Computed values

ordered Ba₀.₅Sr₀.₅Al₄ (#12), neutral aluminum vacancy (site 1 of 3), 30 atoms per supercell
functional: DFT (PBE)
remark: doubtful
total spin magnetic moment of the cell: 0.472 Bohr magnetons
maximum atom-resolved spin moment: 0.014 Bohr magnetons

ordered Ga₀.₅Al₁.₅O₃ (#146), germanium atom occupying a gallium lattice site, site fraction 1/4
functional: DFT (r2SCAN)
total spin magnetic moment of the cell: 1 Bohr magnetons
maximum atom-resolved spin moment: 0.359 Bohr magnetons

Ga₅AlP₆ (#156), neutral gallium-on-phosphorus antisite defect (site 2 of 6), 36 atoms per supercell
functional: r2SCAN+rVV10
remark: doubtful
total spin magnetic moment of the cell: 0.125 Bohr magnetons
maximum atom-resolved spin moment: 0.018 Bohr magnetons

InGa3Al2As6 (P3m1), Pb substituting for Ga (site 1 of 3), 1 in 12
functional: DFT (PBEsol)
remark: doubtful
total spin magnetic moment of the cell: 0.381 Bohr magnetons
maximum atom-resolved spin moment: 0.042 Bohr magnetons